First-principles data

| crystal | case | functional | remark | detachment energy of one atom to an isolated adatom [eV] |
|---|---|---|---|---|
| 3-atom W cluster on TiN(111) terminated by a complete NH layer at the positions of the next N layer | lowest form found, unreacted with the surface | DFT (PBEsol) | the same calculation in r2SCAN+rVV10 missed its lab check; rests on an intact structure that is metastable against reacting with the surface; an idealized termination | 0.82 |